First-principles data

IrPt5 (Cmmm) by r²SCAN → unscreened Drude plasma frequency ħω_p 6.83 eV, smallest principal Drude plasma energy ħω_p 6.48 eV, plasmonic figure of merit −ε′/ε″ at 633 nm 1.0, solar absorptivity of the opaque material 19 %, luminous transmittance of a 10 nm thick film 15 %, width of the hyperbolic frequency range 0.00 eV
V2W6Mo (P-3m1) by r²SCAN → unscreened Drude plasma frequency ħω_p 6.49 eV, lowest bulk plasmon energy 10.81 eV, plasmonic figure of merit −ε′/ε″ at 633 nm 0.04, solar absorptivity of the opaque material 37 %, luminous transmittance of a 10 nm thick film 19 %, width of the hyperbolic frequency range 0.00 eV
tetragonal YTiAs (P4/nmm, tetragonal) by r²SCAN → unscreened Drude plasma frequency ħω_p 3.31 eV, smallest principal Drude plasma energy ħω_p 2.07 eV, lowest bulk plasmon energy 16.95 eV, solar absorptivity of the opaque material 52 %, luminous transmittance of a 10 nm thick film 35 %, width of the hyperbolic frequency range 0.00 eV
Sc2TaRh3 (Cmmm) by r²SCAN → unscreened Drude plasma frequency ħω_p 5.10 eV, smallest principal Drude plasma energy ħω_p 4.28 eV, lowest bulk plasmon energy 11.66 eV, plasmonic figure of merit −ε′/ε″ at 633 nm 0.16, solar absorptivity of the opaque material 43 %, luminous transmittance of a 10 nm thick film 39 %
cubic ZrNi$_{4}$Ga (F-43m, cubic) by r²SCAN → unscreened Drude plasma frequency ħω_p 3.16 eV, lowest bulk plasmon energy 14.89 eV, plasmonic figure of merit −ε′/ε″ at 633 nm 0.15, solar absorptivity of the opaque material 39 %, luminous transmittance of a 10 nm thick film 23 %, avg. Im ε$_{inter}$ for λ from 800 to 2500 nm 46
cubic HfZrNiRh (F-43m, cubic) by r²SCAN → unscreened Drude plasma frequency ħω_p 5.71 eV, lowest bulk plasmon energy 12.31 eV, plasmonic figure of merit −ε′/ε″ at 633 nm 0.49, solar absorptivity of the opaque material 39 %, luminous transmittance of a 10 nm thick film 44 %, avg. Im ε$_{inter}$ for λ from 800 to 2500 nm 27
cubic TiFe$_{4}$Al (F-43m, cubic) by r²SCAN → unscreened Drude plasma frequency ħω_p 3.63 eV, lowest bulk plasmon energy 16.61 eV, plasmonic figure of merit −ε′/ε″ at 633 nm 0.08, solar absorptivity of the opaque material 39 %, luminous transmittance of a 10 nm thick film 20 %, avg. Im ε$_{inter}$ for λ from 800 to 2500 nm 50
tetragonal Y$_{2}$VRu$_{5}$Si$_{2}$ (P4/mbm, tetragonal) by r²SCAN → unscreened Drude plasma frequency ħω_p 2.48 eV, smallest principal Drude plasma energy ħω_p 2.11 eV, lowest bulk plasmon energy 19.33 eV, solar absorptivity of the opaque material 46 %, luminous transmittance of a 10 nm thick film 16 %, width of the hyperbolic frequency range 0.00 eV
tetragonal ordered LaIr$_{2}$Sn$_{1.5}$Ge$_{0.5}$ (P-4m2, tetragonal) by r²SCAN → unscreened Drude plasma frequency ħω_p 3.48 eV, smallest principal Drude plasma energy ħω_p 1.86 eV, lowest bulk plasmon energy 14.65 eV, plasmonic figure of merit −ε′/ε″ at 633 nm 0.07, solar absorptivity of the opaque material 45 %, luminous transmittance of a 10 nm thick film 31 %
LaPt4Sn (F-43m) by r²SCAN → unscreened Drude plasma frequency ħω_p 3.36 eV, lowest bulk plasmon energy 12.76 eV, solar absorptivity of the opaque material 42 %, luminous transmittance of a 10 nm thick film 15 %, avg. Im ε$_{inter}$ for λ from 800 to 2500 nm 43
orthorhombic La$_{2}$Ir$_{3}$Al$_{5}$ (Ibam, orthorhombic) by r²SCAN → unscreened Drude plasma frequency ħω_p 2.43 eV, smallest principal Drude plasma energy ħω_p 2.10 eV, lowest bulk plasmon energy 15.15 eV, solar absorptivity of the opaque material 48 %, luminous transmittance of a 10 nm thick film 32 %, width of the hyperbolic frequency range 0.00 eV
IrIn (C2/m) by r²SCAN → unscreened Drude plasma frequency ħω_p 3.77 eV, smallest principal Drude plasma energy ħω_p 2.27 eV, lowest bulk plasmon energy 12.87 eV, plasmonic figure of merit −ε′/ε″ at 633 nm 0.09, solar absorptivity of the opaque material 43 %, luminous transmittance of a 10 nm thick film 27 %